Relaxed structures from a DFT study of Nb on Si's site at the C core of the basal 30° Shockley partial in SiC (P63mc)

They can include metastable forms and reference structures, such as a clean host or a free molecule. Learned potentials proposed many of the starting structures, and made any amorphous part.

The defect in the dipole's cell (C448NbSi447, charge -1), relaxed in r2SCAN:
896
Lattice="19.1785 -20.1684 -0.681 18.2296 20.1684 0.7312 0 0 12.3107" pbc="T T T"
Si 20.819 -2.2 0.131
C 15.403 -0.34 0.081
Si 11.854 0.213 0.067
C 17.267 -17.957 0.192
Si 20.832 -17.332 0.196
C 20.883 -15.441 0.249
C 20.9 -5.354 0.242
Si 19.107 -4.73 0.23
C 19.057 -2.836 0.158
C 24.434 -2.799 0.183
Si 15.492 -2.228 0.198
Si 26.209 -2.136 0.195
C 15.55 -15.436 0.286
Si 19.111 -14.809 0.26
C 19.139 -12.914 0.291
C 24.499 -12.924 0.312
Si 15.584 -12.29 0.327
Si 20.924 -12.289 0.291
C 15.593 -10.408 0.327
C 20.932 -10.398 0.302
Si 17.37 -9.775 0.303
Si 22.713 -9.762 0.322
C 17.366 -7.885 0.286
C 22.707 -7.86 0.316
Si 15.586 -7.268 0.302
Si 20.919 -7.244 0.283
C 15.571 -5.39 0.277
Si 13.789 -4.777 0.328
Si 24.474 -4.695 0.277
C 13.758 -2.904 0.304
C 13.805 -12.906 0.367
C 10.256 -10.394 0.432
C 26.287 -10.401 0.38
Si 12.037 -9.778 0.38
Si 28.07 -9.767 0.446
C 12.034 -7.9 0.363
Si 10.252 -7.291 0.429
Si 26.285 -7.21 0.39
C 10.247 -5.426 0.441
C 26.282 -5.298 0.357
Si 10.245 -2.345 0.399
C 28.066 -7.853 0.474
Si 8.477 -4.791 0.511
Si 29.896 -4.698 0.542
C 31.674 -5.349 0.595
C 8.477 -2.919 0.56
C 29.941 -2.8 0.603
Si 8.647 0.235 0.647
C 3.218 -2.844 0.673
Si 4.998 -2.218 0.661
Si 31.754 -2.191 0.69
C 5.06 -0.325 0.764
C 31.88 -0.297 0.837
Si 3.318 0.314 0.785
Si 35.42 0.321 0.839
Si 30.142 0.344 0.91
C 3.419 2.205 0.874
Si 7.047 2.788 0.934
C 8.839 2.114 0.984
C 30.202 2.242 1.026
Si 33.738 2.845 0.962
C 7.086 4.688 0.991
Si 5.301 5.339 0.961
Si 7.111 7.861 1.036
Si 28.48 2.971 1.142
Si 10.695 5.291 1.107
Si 32.016 5.373 1.071
C 10.689 7.212 1.115
C 12.494 4.674 1.235
C 28.49 4.826 1.164
Si 26.709 5.42 1.241
C 26.707 7.296 1.234
Si 12.471 7.852 1.195
Si 28.487 7.903 1.175
C 12.463 9.756 1.209
Si 24.927 10.399 1.232
C 24.929 12.279 1.231
Si 12.473 12.924 1.245
C 24.999 2.252 1.314
Si 12.518 2.768 1.315
C 23.183 4.753 1.32
Si 16.075 5.346 1.315
Si 21.404 5.372 1.339
C 16.053 7.245 1.275
C 21.384 7.264 1.307
Si 17.827 7.875 1.299
Si 23.153 7.897 1.284
C 17.818 9.766 1.29
C 23.149 9.776 1.268
Si 14.248 10.39 1.257
Si 19.597 10.399 1.292
C 14.253 12.292 1.28
C 19.604 12.293 1.302
Si 17.828 12.915 1.309
Si 23.16 12.91 1.276
C 17.853 14.805 1.342
C 23.175 14.791 1.309
Si 16.082 15.439 1.339
Si 21.412 15.432 1.343
Si 25.075 0.353 1.435
C 14.34 2.182 1.406
C 19.71 2.215 1.424
Si 17.918 2.834 1.418
Si 23.224 2.865 1.369
C 17.867 4.725 1.351
C 16.132 17.334 1.401
Si 17.923 17.964 1.42
C 23.346 -0.297 1.524
Si 19.81 0.319 1.53
C 18 19.859 1.499
C 18.067 -0.324 1.569
Si 14.455 0.285 1.59
C 19.926 -17.958 1.72
Si 18.164 -17.329 1.739
C 16.403 -2.853 1.735
C 21.734 -2.823 1.693
Si 18.154 -2.212 1.685
Si 23.503 -2.181 1.687
C 12.678 -0.368 1.708
C 18.212 -15.44 1.794
Si 16.445 -14.806 1.825
Si 21.79 -14.814 1.796
C 21.816 -12.915 1.828
Si 18.251 -12.291 1.835
Si 23.605 -12.293 1.848
C 18.26 -10.404 1.841
Si 20.039 -9.768 1.838
C 20.033 -7.873 1.825
Si 18.25 -7.255 1.818
C 18.23 -5.369 1.782
C 23.584 -5.334 1.818
Si 16.445 -4.744 1.796
Si 21.784 -4.718 1.774
C 27.208 -2.72 1.815
Si 12.837 -2.25 1.822
C 16.47 -12.915 1.856
Si 12.923 -12.278 1.917
C 12.928 -10.403 1.911
C 23.609 -10.395 1.867
Si 14.703 -9.776 1.87
Si 25.393 -9.759 1.91
C 14.698 -7.889 1.851
C 25.388 -7.846 1.917
Si 12.915 -7.276 1.892
Si 23.598 -7.229 1.859
C 12.898 -5.399 1.881
Si 27.192 -4.653 1.902
Si 9.364 -9.777 1.981
C 9.361 -7.904 1.973
Si 7.59 -7.278 2.033
Si 28.966 -7.222 2.03
C 28.976 -5.316 2.049
Si 11.12 -4.774 1.964
C 11.079 -2.864 1.989
C 7.596 -5.406 2.061
Si 5.839 -4.75 2.116
Si 7.66 -2.26 2.139
Si 29.052 -2.159 2.143
Si 32.582 -4.722 2.159
C 5.871 -2.857 2.177
C 32.632 -2.824 2.228
Si 2.348 -2.207 2.223
C 7.796 -0.367 2.233
Si 34.432 -2.201 2.268
C 2.414 -0.313 2.302
Si 0.664 0.319 2.321
Si 6.013 0.288 2.294
Si 27.636 0.55 2.347
C 34.52 -0.306 2.367
Si 32.762 0.329 2.403
C 6.117 2.178 2.443
Si 4.339 2.821 2.429
C 29.275 -0.293 2.455
C 32.844 2.219 2.496
C 4.39 4.716 2.485
Si 9.777 2.724 2.604
Si 31.092 2.861 2.567
C 9.789 4.647 2.614
C 31.124 4.749 2.616
Si 7.999 5.309 2.553
C 8.006 7.224 2.579
Si 9.792 7.85 2.644
C 27.62 2.368 2.705
Si 29.369 5.417 2.696
C 13.374 7.231 2.746
C 29.376 7.293 2.706
C 9.786 9.758 2.673
Si 11.568 10.395 2.738
Si 25.852 2.918 2.824
C 25.827 4.79 2.798
Si 13.392 5.324 2.776
Si 24.053 5.396 2.844
C 18.722 7.255 2.844
C 24.042 7.281 2.821
Si 15.153 7.864 2.8
Si 20.493 7.884 2.843
Si 25.817 7.903 2.779
C 15.144 9.76 2.801
C 20.486 9.771 2.83
C 25.814 9.775 2.763
Si 16.925 10.394 2.826
Si 22.262 10.403 2.812
C 11.569 12.303 2.768
C 16.932 12.292 2.842
C 22.268 12.291 2.817
Si 15.153 12.916 2.829
Si 20.497 12.916 2.843
C 11.605 2.129 2.865
C 22.359 2.23 2.928
Si 15.237 2.82 2.933
Si 20.578 2.847 2.948
C 15.191 4.713 2.853
C 20.529 4.736 2.889
Si 18.745 5.36 2.882
C 15.179 14.809 2.862
C 20.517 14.802 2.876
Si 18.751 15.437 2.891
C 18.794 17.33 2.949
C 26.056 -0.247 2.989
Si 22.449 0.335 3.043
C 17.041 2.204 2.966
C 15.416 -0.339 3.123
C 20.707 -0.312 3.088
Si 17.156 0.307 3.081
C 19.057 -2.836 3.238
Si 20.818 -2.199 3.211
C 17.267 -17.957 3.27
Si 20.832 -17.333 3.271
C 20.883 -15.441 3.325
Si 19.111 -14.81 3.337
C 20.899 -5.354 3.321
Si 19.108 -4.73 3.309
C 13.753 -2.878 3.345
C 24.45 -2.786 3.26
Si 15.498 -2.227 3.26
Si 26.237 -2.117 3.279
Si 11.796 0.245 3.28
C 15.551 -15.436 3.363
C 13.806 -12.906 3.444
C 19.139 -12.914 3.369
C 24.497 -12.921 3.389
Si 15.585 -12.29 3.403
Si 20.924 -12.29 3.368
C 15.593 -10.408 3.403
C 20.932 -10.398 3.379
Si 17.37 -9.774 3.381
Si 22.713 -9.762 3.399
C 12.033 -7.901 3.442
C 17.365 -7.883 3.362
C 22.707 -7.861 3.394
Si 15.585 -7.265 3.379
Si 20.919 -7.244 3.362
C 15.568 -5.383 3.351
C 26.284 -5.297 3.433
Si 13.787 -4.765 3.394
Si 24.48 -4.689 3.354
C 10.256 -10.393 3.511
C 26.286 -10.4 3.457
Si 12.036 -9.779 3.457
Si 28.07 -9.765 3.522
Si 10.253 -7.29 3.498
Si 26.285 -7.209 3.466
C 10.249 -5.424 3.511
C 28.067 -7.852 3.55
Si 8.479 -4.791 3.599
Si 29.894 -4.699 3.624
Si 10.235 -2.321 3.618
C 31.673 -5.349 3.673
C 8.476 -2.919 3.665
C 3.219 -2.843 3.746
C 29.936 -2.802 3.693
Si 5 -2.219 3.733
Si 31.749 -2.187 3.774
C 5.076 -0.325 3.81
Si 3.326 0.313 3.844
C 31.86 -0.293 3.934
Si 8.591 0.26 3.861
Si 35.422 0.321 3.918
C 3.42 2.204 3.947
Si 30.102 0.352 4.006
Si 7.032 2.803 4.018
Si 33.738 2.845 4.039
Si 5.297 5.344 4.04
C 10.221 -0.508 4.147
C 8.807 2.141 4.074
C 30.204 2.24 4.11
C 7.078 4.698 4.07
Si 32.017 5.373 4.148
Si 7.11 7.862 4.113
Si 28.474 2.927 4.229
C 28.485 4.802 4.246
Si 10.697 5.3 4.183
C 10.69 7.218 4.191
C 12.503 4.694 4.306
Si 26.711 5.414 4.319
C 26.708 7.293 4.311
Si 12.472 7.857 4.269
Si 28.486 7.905 4.254
C 12.464 9.759 4.285
C 23.15 9.776 4.346
Si 14.249 10.391 4.334
Si 24.927 10.4 4.31
C 24.929 12.28 4.31
Si 12.472 12.924 4.323
C 24.999 2.261 4.389
Si 12.535 2.797 4.392
Si 23.225 2.866 4.445
C 17.866 4.726 4.427
C 23.182 4.754 4.398
Si 16.076 5.349 4.392
Si 21.404 5.373 4.416
C 16.053 7.247 4.351
C 21.384 7.265 4.385
Si 17.827 7.876 4.376
Si 23.153 7.897 4.362
C 17.819 9.766 4.367
Si 19.597 10.399 4.37
C 14.253 12.293 4.357
C 19.604 12.293 4.38
Si 17.829 12.916 4.387
Si 23.16 12.91 4.353
C 17.853 14.805 4.42
C 23.175 14.792 4.384
Si 16.083 15.438 4.417
Si 21.412 15.433 4.419
Si 25.114 0.37 4.497
C 14.36 2.192 4.477
C 19.708 2.215 4.501
Si 17.916 2.835 4.496
C 16.133 17.334 4.479
Si 17.923 17.964 4.498
C 18.057 -0.321 4.646
C 23.366 -0.288 4.585
Si 14.545 0.295 4.647
Si 19.804 0.319 4.608
C 18 19.859 4.579
C 12.855 -0.368 4.722
C 19.93 -17.96 4.798
Si 18.166 -17.33 4.817
C 16.394 -2.847 4.811
C 21.738 -2.82 4.769
Si 18.149 -2.21 4.762
Si 23.507 -2.173 4.76
C 18.213 -15.44 4.871
Si 16.445 -14.807 4.903
Si 21.786 -14.81 4.874
C 16.469 -12.914 4.934
C 21.814 -12.912 4.905
Si 18.251 -12.291 4.913
Si 23.603 -12.291 4.926
C 18.26 -10.404 4.919
C 23.609 -10.393 4.944
Si 14.707 -9.78 4.948
Si 20.038 -9.768 4.916
C 14.707 -7.898 4.928
C 20.031 -7.873 4.902
Si 18.248 -7.254 4.895
Si 23.598 -7.229 4.935
C 18.227 -5.367 4.859
C 23.585 -5.333 4.892
Si 16.44 -4.74 4.874
Si 21.786 -4.716 4.851
C 27.199 -2.73 4.896
Si 12.882 -2.261 4.889
Si 12.924 -12.276 4.994
C 12.929 -10.401 4.989
Si 25.393 -9.756 4.987
C 25.389 -7.844 4.994
Si 12.93 -7.29 4.967
C 12.929 -5.426 4.953
Si 11.157 -4.834 5.035
Si 27.189 -4.657 4.98
C 11.172 -3.006 5.046
Si 9.366 -9.771 5.06
C 9.365 -7.893 5.052
Si 7.589 -7.276 5.111
Si 28.965 -7.224 5.108
C 7.592 -5.405 5.14
C 28.974 -5.32 5.128
Si 5.832 -4.753 5.194
Si 32.584 -4.723 5.236
Si 7.61 -2.243 5.22
Si 29.023 -2.147 5.222
C 5.847 -2.867 5.256
C 32.637 -2.827 5.303
Si 2.356 -2.207 5.301
Si 34.434 -2.201 5.344
C 7.625 -0.351 5.328
C 2.434 -0.312 5.378
C 34.526 -0.306 5.442
Si 0.674 0.318 5.398
Si 5.936 0.305 5.383
C 29.162 -0.262 5.516
Si 32.774 0.33 5.472
C 6.088 2.193 5.518
Si 4.327 2.833 5.506
C 32.847 2.22 5.574
Si 31.096 2.863 5.641
C 4.382 4.723 5.562
Si 7.998 5.314 5.63
Si 9.79 2.745 5.668
C 9.792 4.662 5.689
C 31.126 4.75 5.693
C 8.005 7.229 5.657
Si 9.791 7.855 5.721
C 27.591 2.372 5.778
Si 29.371 5.42 5.765
C 13.376 7.246 5.82
C 29.377 7.294 5.781
C 9.786 9.762 5.75
C 25.816 9.777 5.841
Si 11.569 10.395 5.817
C 11.57 12.303 5.846
C 10.256 -0.503 5.901
C 11.638 2.165 5.915
Si 25.837 2.928 5.899
C 15.191 4.721 5.931
C 25.821 4.797 5.878
Si 13.396 5.347 5.851
Si 24.05 5.4 5.922
C 18.721 7.256 5.922
C 24.041 7.284 5.899
Si 15.155 7.87 5.878
Si 20.493 7.884 5.921
Si 25.817 7.904 5.856
C 15.145 9.763 5.879
C 20.486 9.771 5.908
Si 16.926 10.395 5.904
Si 22.263 10.403 5.89
C 16.933 12.292 5.92
C 22.269 12.292 5.895
Si 15.154 12.916 5.907
Si 20.497 12.916 5.92
C 15.18 14.808 5.94
C 25.949 -0.284 6.046
C 17.04 2.208 6.046
C 22.362 2.23 6.005
Si 15.235 2.828 6.014
Si 20.579 2.847 6.025
C 20.529 4.736 5.966
Si 18.744 5.36 5.96
C 20.519 14.803 5.953
Si 18.752 15.437 5.969
C 18.798 17.332 6.027
Si 22.459 0.335 6.112
Si 27.59 0.554 6.141
C 15.427 -0.328 6.218
C 20.711 -0.311 6.163
Si 11.887 0.271 6.172
Si 17.16 0.312 6.172
C 17.267 -17.957 6.348
C 19.056 -2.835 6.314
C 24.434 -2.799 6.339
Si 15.5 -2.219 6.346
Si 20.819 -2.199 6.287
Si 20.833 -17.332 6.351
C 15.551 -15.436 6.442
C 20.883 -15.441 6.404
Si 19.111 -14.809 6.415
C 19.139 -12.914 6.447
Si 20.924 -12.289 6.446
C 17.365 -7.883 6.441
Si 20.919 -7.244 6.439
C 15.569 -5.383 6.43
C 20.899 -5.353 6.397
Si 19.107 -4.729 6.385
Si 24.474 -4.695 6.432
C 13.758 -2.879 6.431
Si 26.209 -2.136 6.351
C 13.805 -12.906 6.522
C 24.496 -12.921 6.466
Si 15.584 -12.29 6.482
Si 26.285 -12.3 6.509
C 15.593 -10.407 6.483
C 20.932 -10.398 6.457
C 26.285 -10.396 6.534
Si 12.037 -9.776 6.536
Si 17.37 -9.774 6.459
Si 22.714 -9.761 6.477
C 12.034 -7.896 6.519
C 22.707 -7.86 6.471
Si 15.585 -7.264 6.457
Si 26.285 -7.21 6.545
C 26.282 -5.297 6.512
Si 13.789 -4.762 6.472
Si 10.261 -2.297 6.522
C 10.257 -10.394 6.588
Si 28.07 -9.765 6.601
C 28.067 -7.852 6.629
Si 10.255 -7.282 6.584
C 10.254 -5.41 6.595
Si 8.485 -4.777 6.666
Si 29.896 -4.698 6.697
C 8.495 -2.9 6.711
C 31.674 -5.349 6.751
C 3.221 -2.843 6.828
C 29.94 -2.801 6.758
Si 5.003 -2.218 6.818
Si 31.754 -2.191 6.845
Si 8.699 0.256 6.79
C 5.075 -0.324 6.918
Si 3.327 0.314 6.939
C 31.879 -0.297 6.993
Si 35.42 0.321 6.995
C 3.42 2.205 7.028
Si 30.142 0.344 7.066
C 8.817 2.142 7.119
Si 7.037 2.796 7.079
Si 33.738 2.844 7.117
C 7.077 4.697 7.144
Si 5.297 5.343 7.116
C 30.202 2.242 7.181
Si 32.016 5.373 7.226
Si 28.48 2.971 7.298
C 28.49 4.826 7.32
Si 10.69 5.314 7.263
C 10.686 7.228 7.268
Si 12.472 7.857 7.349
Si 28.487 7.903 7.331
Si 12.517 2.846 7.446
C 12.503 4.731 7.372
Si 26.709 5.42 7.396
C 16.051 7.249 7.43
C 26.708 7.296 7.389
Si 23.153 7.897 7.44
C 12.465 9.759 7.364
C 17.818 9.766 7.445
C 23.149 9.776 7.424
Si 14.249 10.392 7.412
Si 19.597 10.399 7.448
Si 24.926 10.4 7.388
C 14.254 12.293 7.435
C 24.929 12.279 7.387
Si 12.473 12.924 7.401
Si 23.16 12.91 7.432
C 24.999 2.252 7.47
Si 23.223 2.865 7.525
C 17.865 4.727 7.506
C 23.182 4.753 7.476
Si 16.074 5.349 7.472
Si 21.403 5.372 7.495
C 21.384 7.264 7.463
Si 17.826 7.876 7.454
C 19.604 12.293 7.458
Si 17.829 12.916 7.465
C 17.853 14.806 7.497
C 23.175 14.793 7.465
Si 16.082 15.439 7.495
Si 21.413 15.433 7.499
Si 25.074 0.353 7.591
C 14.338 2.206 7.556
C 19.708 2.216 7.578
Si 17.916 2.835 7.575
C 16.132 17.334 7.557
Si 17.923 17.964 7.576
C 12.767 -0.378 7.718
C 18.062 -0.322 7.727
C 23.345 -0.297 7.68
Si 14.484 0.306 7.724
Si 19.807 0.32 7.688
C 18 19.859 7.654
C 21.733 -2.822 7.849
Si 18.151 -2.21 7.841
Si 23.502 -2.181 7.843
C 19.928 -17.959 7.876
Si 18.165 -17.329 7.895
C 18.213 -15.44 7.949
C 18.229 -5.367 7.937
Si 21.783 -4.717 7.93
C 16.398 -2.849 7.89
Si 16.445 -14.806 7.98
Si 21.79 -14.814 7.952
C 16.47 -12.915 8.011
C 21.816 -12.915 7.983
Si 18.251 -12.291 7.991
Si 23.604 -12.291 8.004
C 18.26 -10.404 7.996
C 23.609 -10.393 8.022
Si 14.703 -9.773 8.025
Si 20.039 -9.768 7.993
C 14.696 -7.885 8.006
C 20.032 -7.872 7.98
Si 12.914 -7.267 8.045
Si 18.249 -7.254 7.973
Si 23.598 -7.229 8.015
C 12.899 -5.384 8.03
C 23.583 -5.333 7.973
Si 16.443 -4.741 7.951
C 27.208 -2.72 7.97
Si 12.847 -2.232 7.962
Si 12.923 -12.277 8.072
C 12.928 -10.401 8.066
Si 9.364 -9.775 8.136
Si 25.393 -9.757 8.066
C 9.363 -7.901 8.126
C 25.388 -7.845 8.073
Si 11.121 -4.747 8.119
Si 27.192 -4.653 8.057
C 11.079 -2.814 8.139
Si 7.591 -7.274 8.185
Si 28.966 -7.222 8.186
C 7.6 -5.401 8.211
C 28.976 -5.316 8.205
Si 5.842 -4.746 8.27
Si 32.582 -4.722 8.314
C 5.879 -2.854 8.331
Si 7.673 -2.252 8.293
Si 29.052 -2.159 8.299
C 32.632 -2.824 8.383
Si 2.35 -2.207 8.378
Si 34.432 -2.201 8.423
C 7.829 -0.364 8.383
Si 6.031 0.29 8.45
C 2.418 -0.312 8.454
C 34.52 -0.306 8.522
Si 0.667 0.319 8.475
Si 27.636 0.55 8.502
C 29.274 -0.293 8.61
Si 32.762 0.329 8.558
C 6.119 2.18 8.595
Si 4.342 2.821 8.584
C 4.389 4.717 8.64
C 32.844 2.219 8.652
Si 9.736 2.771 8.724
Si 31.092 2.861 8.722
Si 7.984 5.332 8.706
C 7.996 7.24 8.734
C 9.758 4.689 8.762
C 31.124 4.749 8.771
Si 9.788 7.854 8.801
C 9.785 9.761 8.83
C 11.555 2.363 8.944
C 27.62 2.368 8.86
Si 13.391 5.333 8.939
Si 29.369 5.418 8.851
C 13.374 7.238 8.905
C 29.376 7.294 8.861
Si 25.817 7.903 8.934
C 25.815 9.776 8.918
Si 11.569 10.394 8.895
C 11.57 12.303 8.924
Si 25.852 2.918 8.98
C 15.189 4.715 9.011
C 20.527 4.736 9.045
C 25.827 4.79 8.953
Si 18.743 5.359 9.039
Si 24.053 5.397 8.999
C 18.721 7.255 9
C 24.043 7.281 8.976
Si 15.153 7.867 8.958
Si 20.492 7.884 8.999
C 15.144 9.762 8.957
C 20.486 9.771 8.985
Si 16.925 10.395 8.982
Si 22.262 10.403 8.967
C 16.932 12.292 8.998
C 22.268 12.291 8.972
Si 15.153 12.916 8.985
Si 20.497 12.916 8.998
C 15.179 14.809 9.018
C 20.518 14.802 9.031
Si 18.751 15.437 9.046
C 26.056 -0.247 9.144
C 17.038 2.204 9.121
C 22.357 2.23 9.083
Si 15.234 2.82 9.093
Si 20.576 2.847 9.104
C 18.795 17.331 9.104
C 20.703 -0.312 9.245
Si 17.144 0.307 9.243
Si 22.447 0.335 9.2
C 15.401 -0.337 9.282
C 17.267 -17.957 9.425
Si 20.834 -17.332 9.427
C 19.054 -2.835 9.394
C 24.45 -2.786 9.415
Si 15.488 -2.224 9.417
Si 20.815 -2.199 9.367
Si 26.237 -2.117 9.434
Nb 11.692 0.351 9.365
C 15.551 -15.436 9.519
C 20.884 -15.441 9.481
Si 19.112 -14.81 9.493
C 19.139 -12.914 9.524
C 24.495 -12.919 9.545
Si 20.924 -12.289 9.524
C 20.932 -10.398 9.535
Si 17.37 -9.774 9.536
C 17.364 -7.883 9.517
C 22.706 -7.861 9.549
Si 15.584 -7.264 9.535
Si 20.919 -7.244 9.517
C 15.567 -5.383 9.506
C 20.898 -5.354 9.476
Si 13.786 -4.762 9.547
Si 19.106 -4.729 9.464
Si 24.48 -4.689 9.509
C 13.746 -2.879 9.5
C 13.806 -12.906 9.599
Si 15.585 -12.29 9.558
Si 26.285 -12.302 9.589
C 15.593 -10.407 9.557
C 26.285 -10.397 9.615
Si 12.037 -9.776 9.611
Si 22.713 -9.762 9.555
C 12.034 -7.897 9.595
Si 10.254 -7.286 9.649
Si 26.285 -7.21 9.622
C 26.284 -5.298 9.588
C 10.256 -10.392 9.665
Si 28.07 -9.765 9.679
C 28.067 -7.852 9.706
C 10.25 -5.419 9.661
C 31.673 -5.349 9.829
Si 8.479 -4.788 9.752
Si 29.894 -4.699 9.78
C 8.474 -2.922 9.818
C 29.937 -2.802 9.848
Si 10.228 -2.29 9.811
C 3.221 -2.843 9.9
Si 5.004 -2.217 9.887
Si 31.749 -2.187 9.93
C 5.077 -0.323 9.961
Si 3.328 0.314 9.996
Si 8.608 0.26 10.031
C 31.86 -0.293 10.089
Si 35.422 0.321 10.072
C 3.423 2.205 10.103
Si 30.102 0.352 10.161
C 8.808 2.152 10.223
Si 7.033 2.806 10.172
Si 33.738 2.845 10.194
C 7.074 4.703 10.224
Si 5.295 5.346 10.196
C 30.204 2.24 10.265
Si 10.695 5.294 10.335
Si 32.017 5.373 10.303
C 10.688 7.216 10.347
Si 28.474 2.927 10.384
C 28.485 4.802 10.401
Si 12.471 7.852 10.43
Si 28.486 7.906 10.409
C 12.464 9.756 10.443
C 10.147 -0.556 10.546
C 24.999 2.261 10.544
Si 12.535 2.772 10.527
C 12.505 4.692 10.471
Si 26.711 5.415 10.474
C 16.051 7.245 10.509
C 21.384 7.265 10.54
C 26.709 7.293 10.466
Si 17.826 7.875 10.532
Si 23.153 7.897 10.517
C 17.818 9.765 10.523
C 23.15 9.776 10.501
Si 14.248 10.39 10.49
Si 19.596 10.399 10.526
Si 24.927 10.4 10.464
C 14.253 12.292 10.513
C 19.604 12.293 10.536
C 24.93 12.281 10.462
Si 12.472 12.924 10.478
Si 17.829 12.915 10.542
Si 23.16 12.911 10.507
C 23.176 14.793 10.537
C 14.361 2.184 10.637
Si 23.224 2.866 10.6
C 17.864 4.724 10.585
C 23.182 4.754 10.553
Si 16.072 5.345 10.551
Si 21.403 5.373 10.571
C 17.854 14.805 10.575
Si 16.083 15.438 10.572
Si 21.413 15.434 10.574
C 16.133 17.334 10.634
C 23.365 -0.289 10.74
Si 25.114 0.37 10.651
C 19.705 2.214 10.657
Si 17.912 2.832 10.653
Si 17.923 17.964 10.653
C 18.001 19.859 10.732
C 18.046 -0.323 10.806
Si 14.494 0.276 10.812
Si 19.797 0.318 10.766
C 21.737 -2.82 10.924
Si 18.143 -2.211 10.919
Si 23.507 -2.174 10.915
C 19.93 -17.959 10.953
Si 18.166 -17.33 10.972
C 18.213 -15.44 11.027
Si 21.786 -14.81 11.031
C 18.226 -5.367 11.015
C 23.584 -5.334 11.048
Si 16.438 -4.742 11.03
Si 21.785 -4.716 11.006
C 16.387 -2.849 10.969
C 12.848 -0.469 10.995
Si 16.445 -14.807 11.058
C 16.469 -12.914 11.089
C 21.814 -12.912 11.061
Si 12.924 -12.276 11.149
Si 18.251 -12.291 11.068
Si 23.604 -12.292 11.083
C 12.929 -10.401 11.143
C 18.26 -10.404 11.073
C 23.609 -10.394 11.101
Si 14.708 -9.78 11.103
Si 20.038 -9.768 11.071
Si 25.393 -9.757 11.144
C 14.708 -7.9 11.083
C 20.031 -7.873 11.058
Si 12.931 -7.291 11.123
Si 18.247 -7.254 11.051
Si 23.598 -7.229 11.091
C 12.93 -5.428 11.11
Si 27.189 -4.657 11.136
C 27.199 -2.73 11.051
Si 12.874 -2.303 11.078
Si 9.366 -9.772 11.214
C 9.365 -7.894 11.204
C 25.388 -7.844 11.151
Si 11.152 -4.846 11.193
C 11.16 -3.028 11.222
Si 7.589 -7.278 11.264
Si 28.965 -7.224 11.264
C 7.59 -5.409 11.292
C 28.974 -5.32 11.283
Si 5.832 -4.752 11.348
Si 32.584 -4.723 11.391
C 5.845 -2.867 11.412
Si 7.608 -2.241 11.373
Si 29.023 -2.147 11.378
C 32.637 -2.827 11.458
Si 2.356 -2.207 11.455
Si 34.434 -2.201 11.499
C 2.433 -0.312 11.531
C 7.596 -0.348 11.492
Si 5.92 0.308 11.541
C 34.526 -0.306 11.597
Si 0.673 0.318 11.552
Si 32.774 0.33 11.627
C 29.162 -0.262 11.671
C 6.093 2.195 11.678
C 32.847 2.22 11.729
Si 4.33 2.834 11.664
C 4.382 4.724 11.719
Si 9.793 2.732 11.824
Si 31.096 2.863 11.796
C 9.793 4.651 11.846
C 31.125 4.75 11.848
Si 8.001 5.31 11.783
C 8.006 7.225 11.812
C 27.591 2.372 11.934
Si 29.371 5.42 11.92
C 29.377 7.295 11.936
Si 9.792 7.849 11.877
C 9.786 9.758 11.907
C 25.821 4.797 12.033
Si 13.39 5.322 12.016
C 13.374 7.231 11.985
Si 15.152 7.864 12.036
Si 25.817 7.904 12.011
C 15.144 9.76 12.035
C 25.816 9.778 11.995
Si 11.569 10.393 11.973
Si 22.263 10.403 12.045
C 11.569 12.302 12.002
C 22.269 12.292 12.049
C 11.626 2.123 12.065
Si 25.837 2.928 12.054
C 15.189 4.71 12.092
C 20.529 4.735 12.122
Si 18.745 5.359 12.115
Si 24.05 5.4 12.076
C 18.722 7.255 12.077
C 24.042 7.284 12.054
Si 20.493 7.884 12.077
C 20.486 9.771 12.063
Si 16.925 10.394 12.059
C 16.932 12.291 12.075
Si 15.153 12.915 12.062
Si 20.497 12.916 12.075
C 15.18 14.807 12.095
C 20.519 14.803 12.108
Si 18.752 15.437 12.124
C 10.207 -0.551 12.206
C 25.949 -0.284 12.2
C 17.039 2.202 12.206
C 22.362 2.23 12.16
Si 15.235 2.814 12.17
Si 20.578 2.846 12.18
C 18.798 17.332 12.182
C 20.711 -0.312 12.317
Si 17.144 0.306 12.335
Si 22.459 0.335 12.266
Si 27.59 0.554 12.296
